Calculated properties

| Formula | Space group | Method | Result | measured |
|---|---|---|---|---|
| W4Rh | R-3m | r²SCAN | D_calc 17.83 g cm⁻³; average nearest-neighbor distance 2.657 Å; lattice parameter along the a axis 4.470 Å; unit cell dimension c 13.53 Å; mean W-site bond distance (CN = 8) 2.720 Å | - |
| Pb4HgS3Se2 | R3m | HSE06 | D_calc 8.005 g cm⁻³; average nearest-neighbor distance 2.893 Å; lattice parameter along the a axis 4.227 Å; unit cell dimension c 51.62 Å; mean Hg-site bond distance (CN = 6) 2.873 Å | - |
| Sr2SnS4 | P2_1/m | r²SCAN | D_calc 3.671 g cm⁻³; average nearest-neighbor distance 2.556 Å; lattice parameter along the a axis 7.000 Å; lattice parameter b 6.948 Å; unit cell dimension c 8.243 Å; ∠(a, c) of the conventional cell 107.7 deg | Sr2SnS4 (orthorhombic): density 3.66 g/cm³ (alternative orthorhombic cell, X-ray density) |
| In2B3Sb5 | R3m | r²SCAN | D_calc 5.935 g cm⁻³; average nearest-neighbor distance 2.395 Å; lattice parameter along the a axis 3.557 Å; unit cell dimension c 66.71 Å; mean B-site bond distance (CN = 4) 2.232 Å | - |